Calculated properties

PbVS2 [P6_3/mmc, no. 194] (under biaxial strain of -2% in the (11-20) plane) was studied in r²SCAN, where its E_strain equals 10.59 meV per atom and its average in-plane stress (tensile positive) equals -4.251 GPa. Zr7P4O8 [P-1, no. 2] (+1% [010] uniaxial strain) was studied in PBEsol, where its E_strain equals 0.430 meV per atom and its longitudinal stress in uniaxial tension (+) or compression (−) equals 0.995 GPa. Within LDA, ordered Hg0.5Zn0.5S0.5Se0.5 [R3m, no. 160] (under biaxial strain of +2% in the (0001) plane) is found to have an E_strain of 5.609 meV per atom and an average in-plane stress (tensile positive) of 1.915 GPa. AlGa2P3 [C222, no. 21] (+3% (010) biaxial strain, out-of-plane dimension fixed) was studied in PET-OMAD-S (machine-learned potential), where its E_strain equals 19.07 meV per atom and its average in-plane stress (tensile positive) equals 4.747 GPa.